DFT results

When Sr₂PtZn (P4/mmm) is calculated with DFT (PBEsol), the incompressibility is 42 GPa. We ran SG4 on CrPt2 (Immm) (remark: not the ground state; doubtful) and found that its incompressibility is 299 GPa. We ran PET-MAD-S 1.6 (machine-learned potential) on HfTi₂In (P4/mmm) and found that its incompressibility is 98 GPa. We ran DFT (PBEsol) on V₃Ru (Pm3̄n) and found that its incompressibility is 244 GPa. When CsPbSb (P6₃mc) is calculated with DFT (PBEsol), the incompressibility is 20 GPa. When Hg₂MnZnS₂Se₂ (Cm) is calculated with PET-OMat-S (machine-learned potential) (remark: not the ground state), the incompressibility is 50 GPa. We ran PET-MAD-S 1.6 (machine-learned potential) on HfTi₂Al₄ (I4/mmm) and found that its incompressibility is 107 GPa. We ran DFT (PBEsol) on SrTiNiAs₂ (I4̄m2) and found that its incompressibility is 72 GPa.